First-principles data

When SmRhZn (Pnma) is calculated with DFT-r2SCAN, the density is 9.12 g/cm³, the energy above competing phases is -28 meV/atom and the states at Fermi level is 0.46 per eV per atom.